1. tetragonal Al4NiPtIr2 (110) surface (#99), 10.4 Å thick layer: MS-PBEl (remark: doubtful: it includes the strain energy of another functional's geometry) γ_surf 1.9 J m⁻²
2. tetragonal Co3Fe4 (100) surface (#139), 5.6 Å thick layer: DFT (PBEsol) γ_surf 2.9 J m⁻²
3. tetragonal Sn4AgSe5 (110) surface (#87), 19.6 Å thick layer: DFT (PBEsol) γ_surf 0.3 J m⁻²
4. monoclinic CuMgCa (110) surface (#14), 8.3 Å thick layer: DFT (r2SCAN) γ_surf 0.9 J m⁻²
5. Fe4Co3Pd (I41/amd), (110) surface, 4.1 Å film: PET-OMat-S (machine-learned potential) γ_surf 1.9 J m⁻²
6. hexagonal Au3Mn (0001) surface (#194), 9.4 Å thick layer: SevenNet-l3i5 (machine-learned potential) (remark: not the ground state) γ_surf 0.7 J m⁻²
7. Sc3RhAu2 (P4/mmm), (101) surface, 9.4 Å film: vdW-DF3-opt2 (remark: doubtful: it includes the strain energy of another functional's geometry) γ_surf 1.7 J m⁻²
8. monoclinic SnSrS2 (010) surface (#8), 11.7 Å thick layer: hybrid DFT (HSE06) γ_surf 0.2 J m⁻²
9. Rh3In4 (R-3m), (10-11) surface, 11.5 Å film: hybrid DFT (HSE06) (remark: doubtful: it includes the strain energy of another functional's geometry) γ_surf 1.4 J m⁻²
10. rhombohedral ZnHg3CdTe5 (11-20) surface (#160), 6.8 Å thick layer: DFT-LDA (remark: doubtful: it includes the strain energy of another functional's geometry) γ_surf 0.3 J m⁻²
11. orthorhombic TlK2PO4 (100) surface (#44), 14.2 Å thick layer: DFT (r2SCAN) γ_surf 0.5 J m⁻²
12. CdO (I4/m), (101) surface, 10.4 Å film: PBEsol+D3(BJ) γ_surf 0.8 J m⁻²; vs measured: CdO (Fm-3m): mean surface energy = 0.5 J/m² (rough surface enthalpy from heat of dissolution of powder, heat of solution calorimetry)
13. D019 Ir3Mo (0001) surface, 8.7 Å thick layer: WC (remark: doubtful: it includes the strain energy of another functional's geometry) γ_surf 2.9 J m⁻²
14. hexagonal barium nickel trioxide (BaNiO3) (#186), (11-20) facet, 8.4 Å thick layer: DFT (r2SCAN) (remark: doubtful) γ_surf 1.0 J m⁻²
15. SrH4N2 (I41/amd), (001) surface, 10.9 Å film: DFT (r2SCAN) γ_surf 0.4 J m⁻²
16. monoclinic Ti5NbC6 (010) surface (#12), 13.8 Å thick layer: DFT (PBEsol) γ_surf 3.9 J m⁻²